Calculated properties

Within WC, AgCuF6 in P312, trigonal (sheared by +2.4% between the [11-20] and [1-100] axes) is found to have a total magnetic moment per atom of 0.0 Bohr magnetons per atom.
Within r²SCAN-L, NaIBr6 in R-3, rhombohedral is found to have a formation enthalpy of -0.5 eV/atom.
4H-SiC (initial space group P63mc) was studied in LC-ωPBE, where its theoretical minimum direct energy gap equals 9.498 eV. In experiments on SiC (3C, F-43m), the smallest direct gap is 5.8 eV (X5v-X1c critical point transition, assigned with band calculation, reflectivity).
Within PET-OMAD-S (machine-learned potential), Pd3Zn in Pm-3m (+0.75% biaxial strain in the (001) plane) is found to have a strain-induced change in total energy of 0.166 meV per atom and a ⟨σ∥⟩ (tension positive) of 0.300 GPa.
Zr3CoNi2Ga3 in P-62m, hexagonal was studied in PET-OMat-S (machine-learned potential) (remark: without LO-TO splitting), where its ω_max(Γ) equals 241 1/cm.
TaNbCr4 in F-43m was studied in LDA, where its near-Fermi-level density of states (DOS, window half-width ≈ 0.2 eV) equals 1.107 states/eV per atom.
Al2S2Se in C2/m, monoclinic was studied in LDA, where its formation enthalpy equals -1.0 eV/atom.
MgSnPSb in I212121 was studied in r²SCAN (remark: without LO-TO splitting), where its ω_max(Γ) equals 324 1/cm.
Tl2BiOF5 in I4mm, tetragonal was studied in TASK, where its theoretical energy gap equals 3.0 eV.
Within r²SCAN, In3Al2AsSb4 in R3m, rhombohedral (pressure: 2 GPa) is found to have a frequency of the lowest Γ-point optical mode (negative values denote imaginary frequencies) of 27.39 1/cm.
KGeO3 in P4mm was studied in GGA-PBEsol, where its formation enthalpy equals -1.4 eV/atom.
Within rVV10, Hf4S5Se3 in Pm, monoclinic is found to have a frequency of the lowest Γ-point optical mode (negative values denote imaginary frequencies) of 21.66 1/cm.